First-principles data

Compound; Symmetry; System; Method; Wavenumber of the lowest-lying optical phonon at the Brillouin zone centre (negative if imaginary) [cm^-1]
tetragonal SnCa₄Te₅; I4/mmm, #139; -; MACE-MPA-0 (machine-learned potential); 14.63
PdNiGe; P4/nmm; -; HISS; 110.4
monoclinic TaTi₃Se₆Te₂; P2/m, #10; -; rVV10; -53.69
tetragonal CaCs₂H₂F₂; I4/mmm, #139; pressure: 4 GPa; HSE06; 57.06